Simulation summary

Q: What does r²SCAN give for NaLi$_2$In$_3$Rh$_4$F$_{24}$ (No. 148)?
A: The D$_{calc}$ is 4.86 g cm⁻³ and the ΔE vs. competing phases is 15 meV/atom.

Task: estimate the HSE result for PdZrO$_4$ (No. 65).
Answer: calculated bandgap 1.79 eV

Task: estimate the r²SCAN result for BiP$_7$ (No. 198).
Answer: calculated bandgap 1.73 eV

Q: What does HSEsol give for ordered Sn$_{0.25}$Ge$_{0.75}$Te (No. 160)?
A: The net magnetic moment μ is 0.00 Bohr magnetons per atom.

Q: What does r²SCAN give for HgHf2S4 (P-3m1) (elements: metals)?
A: The lowest antisite pair formation energy is 3.23 eV.

Task: estimate the r2SCAN+rVV10 result for the ArXe$_{35}$ (10$\bar{1}$3) surface (No. 187).
Answer: surface energy γ 0.07 J/m2

Task: estimate the r²SCAN result for Sc$_2$Zr$_3$HgB$_8$Bi (No. 156).
Answer: volume per atom 13.0 Å³ per atom

Q: What does r²SCAN give for NaCaPd$_6$ (No. 123)?
A: The B$_0$ is 110 GPa.

Q: What does a learned potential, on a structure that the potential relaxed and DFT didn't give for Li$_2$Ga$_2$SnGeO$_8$ (No. 146)?
A: The volume after relaxation with a machine-learning interatomic potential instead of DFT is 12.88 Å³ per atom, the MLIP formation energy (MLIP-relaxed structure, no DFT relaxation) is -2.146 eV/atom and the machine-learned force field energy above the hull of competing phases (MLFF-optimised geometry, not optimised by DFT) is 85 meV/atom.

Task: estimate the r2SCAN+rVV10 result for the (01-15) surface of Na2ScSbSe4 (R-3m).
Answer: surface energy γ 0.43 J/m2

Q: What does r²SCAN give for Fe$_3$GaB$_4$ (No. 47)?
A: The ΔH$_f$ is -0.08 eV/atom.

Q: What does r2SCAN+rVV10 give for Rb$_3$AsSe$_3$ (No. 198)?
A: The area-weighted mean surface energy from the Wulff construction is 0.28 J/m2, the equilibrium morphology flatness is 1, the degree of elongation of the equilibrium particle shape is 1, the Wulff shape sphericity Ψ is 0.96 and the formation energy of a 5 nm nanoparticle is -0.988 eV/atom.

Q: What does r²SCAN give for SrSn (No. 63)?
A: The average energy of a set of vacancies is 1.19 eV.

Task: estimate the r2SCAN+rVV10 result for BaMgSbCl (No. 166).
Answer: volume per atom 32.2 Å³ per atom

Task: estimate the an optimally tuned hybrid with spin-orbit coupling result for GaGeH$_3$CO$_3$ (No. 148).
Answer: calculated bandgap 6.95 eV

Q: What does the study of adsorption in HSE06 (starting from r2SCAN's structures) give for the Ni$_9$Sn$_4$Te$_8$ (0001) surface (No. 194)?
A: The ΔE$_{ads}$(COOH) at the HSE06 level is -0.77 eV, the ΔE$_{ads}$(HCOO) at the HSE06 level is -0.98 eV and the ΔE$_{ad}$(COOH) − ΔE$_{ad}$(HCOO) from hybrid DFT (HSE06) is 0.21 eV.

Task: estimate the r²SCAN result for ZnTaNbO6 (Pbcn).
Answer: D$_{calc}$ 7.08 g cm⁻³, ΔE vs. competing phases 11 meV/atom and energy of cohesion 6.37 eV/atom

Task: estimate the r²SCAN result for PaF$_5$ (No. 36).
Answer: ΔH$_f$ -3.98 eV/atom

Task: estimate the r²SCAN result for the Hf$_6$MnOs$_5$ (123) surface (No. 71) (spin-unpolarized).
Answer: WF 4.55 eV

Q: What does r2SCAN+rVV10 give for VO(AsO$_4$) (No. 9)?
A: The ΔH$_f$ is -1.91 eV/atom.

Task: estimate the HSE result for CsRbBa$_2$Hf$_2$Ta$_2$O$_{12}$ (No. 51).
Answer: calculated bandgap 2.93 eV

Q: What does r2SCAN+rVV10 give for GeOsS (No. 19)?
A: The ΔH$_f$ is -0.31 eV/atom.

Q: What does r²SCAN give for Ir$_3$Ge$_7$ (No. 229)?
A: The ΔH$_f$ is -0.23 eV/atom.

Q: What does r2SCAN+rVV10 give for CdBeTe$_2$ (No. 33)?
A: The volume per atom is 27.8 Å³ per atom.